First-principles data

crystal, case, theory, remark, result
a-InGaZnO (In:Ga:Zn = 1:3:6), "O atom (bonded to 4 Zn; 3.09 Å from the defect) at interstitial H (charge +1; as a hydroxyl; nearest metals Zn at 2.4 Å, Zn at 2.4 Å, Zn at 2.5 Å, Ga at 2.6 Å and Zn at 2.6 Å)", HSE06 on r2SCAN geometries, such values missed their lab check; a learned potential made the glass, ¹⁷O C_Q 2.16 MHz
V_O near the Al2O3/Ge(001) interface, "interface no. 2, lower (001) face of Ge/amorphous Al2O3, 6.0 Å from the interface into the Al2O3, site coordinated by 3 Al", r²SCAN, one site in one model; one charge is only metastable; not converged with the cell's size; the same calculation in HSE06 missed its lab check, (+1/0) charge transition level above the Ge VBM 1.33 eV
bare Ir(111), "band of the skeletal bend at Si bonded to three F and Ir (mixed with the Ir-Si stretch of Si bonded to three F and Ir; the higher in wavenumber of 2 such; one mode per cell) at the reacting site before the step F* + SiF3* → SiF4 (earlier: SiF4 dissociates at its bond to F), 1.0 nm² cell", rev-vdW-DF2, such values missed their lab check in r2SCAN+rVV10, band position (harmonic approximation) 435 cm-1
bare anatase TiO2(101), "O atom (bonded to O and 2 Ti of the surface) of adsorbed atomic O, coverage 0.86 per nm²", r2SCAN on r2SCAN+rVV10 geometries, -, "ground-state Bader charge of O -0.54 e; Bader atomic charge q(O) in the core-hole final state, hole charge counted -0.32 e; Bader electron gain ΔN of the adsorbate in response to core ionization (overestimates the transferred charge) 0.78"